amorphous HfAl2O5 network, one Kr atom, at one cell's bottleneck, in a ring of 4 Al, 2 Hf and 6 O atoms, centred 1.54 Å from the nearest atom of the undisturbed glass, closest contact Kr to O 2.54 Å, at the transition state
functional: r2SCAN+rVV10
remark: a learned potential made the glass; bonds of the glass change; a lower path may be missing
QTAIM charge of Kr: 0.00 e
maximum atomic displacement of the glass: 1.28 Å
E_strain (glass): 3.80 eV
residual strain energy E_strain after removing the gas: 0.55 eV